DFT-r2SCAN predicts that the 10 O atoms (those within 4 Å of the defect) at an O vacancy (charge +2; the missing O was bonded to 1 In, 1 Ga and 1 Zn; nearest metals Zn at 1.9 Å, In at 2.2 Å, Ga at 2.5 Å, Ga at 3.2 Å and Ga at 3.3 Å) in amorphous InGaZnO4 of low density (4.75 g/cm³) (remark: not checked against measurements; a learned potential made the glass; without the cell's charged background, about 0.2 eV higher per unit of positive charge) has an average O 1s XPS binding-energy shift (initial-state approximation, referenced to the same atoms without the defect) of 0.52 eV. transition-state theory on HSE06-D3(BJ)//r2SCAN+rVV10 predicts that the reaction O-H* + Hf(MeCp)2Me(OMe) → O-Hf(MeCp)2Me* + MeOH (Hf(MeCp)2Me(OMe) = methoxo(methyl)bis(methylcyclopentadienyl)hafnium) at a full inhibitor layer of (dimethylamino)trimethylsilane (bound by SiMe3(NMe2) + H* → SiC3H9* + C2H7N; 2.8 per nm²), less one molecule per cell, on a-SiO2 with an OH site density of 4.1 sites/nm² (1.45 nm² supercell, gas pressure 10 Pa) (remark: not checked against measurements; an unconfirmed saddle; one patch of a glass that a learned potential made; the separated products may be too high; the slab has a lower form; with estimated vibrations) has a base-10 logarithm of the per-site net rate in s⁻¹ at 150 °C, assuming no competing reactions of -2.2, a base-10 logarithm of the per-site net rate in s⁻¹ at 250 °C, assuming no competing reactions of -2.3 and a base-10 logarithm of the per-site net rate in s⁻¹ at 350 °C, assuming no competing reactions of -2.5.